Simulation summary

Crystal & Symmetry & Method & Result \\
\hline
KMgPu2Cl8 & P2/m & r2SCAN+rVV10 & states at Fermi level with spin-orbit coupling 0.63 per eV per atom \\
Sr$_{3}$Cu$_{4}$Zn$_{2}$ & #12 & r2SCAN & mean Bader basin volume (Sr) 21.5 Å³; mean Bader basin volume (Cu) 22.2 Å³; mean Bader basin volume (Zn) 22.9 Å³ \\